Computed values

formula; space group; system; theory; remark; result; observed
Mn2FeNi; Pmm2; at 4 GPa; AM05; -; "density of states within about 0.2 eV of the Fermi level 1.145 states/eV per atom; mean Fermi velocity 2.207 10⁵ m/s"; -
Zr2Ti3VC6; P4/mmm; -; GAM; -; density of states within about 0.4 eV of the Fermi level 0.308 states/eV per atom; -
Na3LiH4S4; P1; -; DFT (PBEsol); without LO-TO splitting; highest zone-center phonon frequency 2561 cm-1; -
rutile RuO2; -; +1.8% shear deformation between [110] and [001]; DFT (r2SCAN); -; "Drude plasma energy (mean over directions) 3.422 eV; resistivity times mean free path, ρλ (mean over directions) 13.85 10⁻¹⁶ Ω m²; energy relative to the unstrained cell 1.286 meV/atom; shear stress 2.203 GPa"; unstrained RuO2 (P42/mnm): plasma energy = 5.22 eV (Drude term of Drude-Lorentz fit, bulk)
CaCo2O6; P-31m; +2.25% uniaxial strain along [11-20], other dimensions held; DFT (PBEsol); without LO-TO splitting; highest zone-center phonon frequency 660 cm-1; -
L10 NiPt; -; -; AM05; -; computed band gap 0.00 eV; Pt0.5Ni0.5 (alloy, disordered fcc, Fm-3m): band gap = 0 eV (a metal, no gap)
Sc4S4TeSe; C2/m; -; DFT (r2SCAN); -; lowest optical phonon at the zone centre (negative if imaginary) 30.04 cm⁻¹; -
GaAl2P3; I-4m2; +2% biaxial strain in the (001) plane; DFT (r2SCAN); without LO-TO splitting; highest zone-center phonon frequency 444 cm-1; -